Simulation summary

NaNbS2 (P63/mmc, #194), biaxially strained by +3% in the (11-20) plane by DFT-PBEsol => calculated band gap 0.47 eV
W2MoC3 (P-6m2, #187), uniaxial strain ε = -1% along [11-20] by DFT-r2SCAN => calculated band gap 0.00 eV